Computed values

Si₂GeC (#115) by WC (remark: doubtful: it includes the strain energy of another functional's geometry) -> energy of mixing from SiC and SiGe in the F-43m structure 403.5 meV/atom